DFT results

formula; symmetry; case; functional; remark; result
BiCoO₃(100) surface; Pnma, no. 62; 10.9-Å-thick slab; DFT (PBEsol); -; surface energy 0.91 J/m2
ZrNb₂VN₄; Pmm2, no. 25; -; OFR2; -; density of states within about 0.4 eV of the Fermi level 0.405 states/eV per atom
CaOCl; -; neutral V_{Cl} defect in a sheet, simulation box of 24 atoms; DFT (r2SCAN); doubtful; ionization energy 6.93 eV
GaAlPAs; Pmm2, no. 25; Te_{As} defect, 10% Te substitution; DFT (r2SCAN); -; "calculated widest gap near the Fermi level 1.457 eV; calculated gap between filled and empty levels 0.000 eV"
HgS(101) surface; P4₂/mnm, no. 136; 14.4-Å-thick slab; hybrid DFT (HSE06); -; electron affinity 3.52 eV
Hf3Ge2; P4/mbm; Na substituting for Ge, 1 in 12; DFT (r2SCAN); -; density of states within about 0.4 eV of the Fermi level 0.651 states/eV per atom
IrNi₆Cu₂Ag₃; Immm, no. 71; -; DFT (r2SCAN); doubtful; energy of mixing from IrNi6Cu5 and IrNi6Ag5 in the Immm structure 49.99 meV/atom
BaYIn2; P4/mmm; La substituting for Ba, 1 in 8; hybrid DFT (HSE06); -; density of states within about 0.4 eV of the Fermi level 0.536 states/eV per atom
Sr₂Pd(101) surface; I4/mcm, no. 140; 5.1-Å-thick slab; PET-OMAD-S (machine-learned potential); -; surface energy 0.38 J/m2
Sc₃TiN₄; Cmmm, no. 65; neutral V_{Sc} defect (site 1 of 2), 32-atom cell, chemical potentials of the pure elements; DFT-LDA; doubtful: it includes the strain energy of another functional's geometry; formation energy 5.79 eV
Sr₂SbAsO₆; C2/m, no. 12; -; hybrid DFT (HSE06); -; formation energy -2.00 eV/atom
CuSbF₆; Fm3̄m, no. 225; neutral Cu_{Sb} defect, 32-atom cell, chemical potentials of the pure elements; DFT (r2SCAN); doubtful; formation energy 3.08 eV
DyCo2Si2; I4/mmm; -; HISS; -; net magnetic moment 1.01 μB/atom
SnSe; I4/mmm; (110) surface, 6.0 Å film; hybrid DFT (HSE06); doubtful: it includes the strain energy of another functional's geometry; surface energy 0.09 J/m2
MgPtIn; F-43m; (110) surface, 6.7 Å film; mBEEF; doubtful: it includes the strain energy of another functional's geometry; surface energy 0.96 J/m2
CoPt₄Ni₃; C2/m, no. 12; -; PBEsol+DMFT; -; "largest lasting moment of a d shell in the paramagnet 1.675 μB; largest instantaneous moment of a d shell 1.928 μB"